r²SCAN+rVV10 run on hydroxylated β-Ga2O3(010) surface with 5.8 terminal and 5.8 bridging OH groups per nm², surface O atom (bonded to 2 H and Ga; donating an H bond to O; 0.2 Å below the adsorbate-free surface's top heavy atom) beside reacted HCOOH (split into CHO2 (on Ga) and H (on O)), surface concentration Γ = 0.73 nm⁻² (remark: other products may be lower) finished: shortest O–H bond = 0.97 Å, maximum O–H bond length = 1.06 Å, internuclear distance of the oxygen-gallium bond = 1.97 Å, r(H···O) as hydrogen-bond donor = 1.45 Å